short-circuited Mo(110)/Hf0.5Zr0.5O2(001)/Mo(110) capacitor with a polar Pca2_1 film, monodomain film of 8 cation planes, chemically ordered, abrupt contacts, mismatch taken up by straining the bcc Mo, cubic fluorite as the zero of P, top interface decorated with 1/2 extra F per cation in the topmost plane
functional: r2SCAN+rVV10
remark: not checked against measurements; such voltages were far off in lab checks, mostly with the wrong sign
built-in voltage Vbi (top minus bottom electron barrier, D = 0): -0.01 V